Simulation summary

crystal  case  method  remark  log10 of the forward rate constant in s⁻¹ at 200 °C  log10 of the forward rate constant in s⁻¹ at 300 °C  log10 of the forward rate constant in s⁻¹ at 400 °C
reaction Ru(cyclo[CCHCHCHCHCH])(chd)* → Ru(chd)* + cyclo[CCHCHCHCHCH]* on Al/Ru-terminated RuAl(110)  chd: 1,3-cyclohexadiene  harmonic transition-state theory on optB88-vdW//rev-vdW-DF2  the same calculation in rev-vdW-DF2 missed its lab check on barriers; an adsorbate's ring lies on the surface, and has nearly left its metal  -0.7  1.7  3.4